{"formula": "hexagonal CoMnGe", "case": "Zn_Mn, 1 in every 12 substituted", "xc": "DFT (PBEsol)", "density of states within about 0.4 eV of the Fermi level [states/eV per atom]": 0.779, "spin polarisation near the Fermi level [%]": -12.59, "net spin moment of the cell [μB]": 31.48, "largest spin moment on one atom [μB]": 2.694}
{"formula": "NiCs₂P₂S₆", "sg": "P2₁/c", "xc": "HSE06 hybrid DFT", "calculated widest gap near the Fermi level [eV]": 2.992, "calculated gap between filled and empty levels [eV]": 2.992, "largest spin moment on one atom [μB]": 1.585}